Simulation summary

Compound  Symmetry  Method  Mean atomic volume [Å^3/atom]
Cd2B9N9  P2/m  r²SCAN  11
Ru2Y  Fd-3m, no. 227  r²SCAN  18